First-principles data

- trigonal In2ScYO6 in P-3m1: MACE-MPA-0 (machine-learned potential) C44 66.13 GPa, Hill-averaged Poisson ratio 0.338, v_L (polycrystal) 6.417 km s⁻¹, polycrystalline transverse sound velocity 3.173 km s⁻¹, θ_D from elastic constants 440.1 K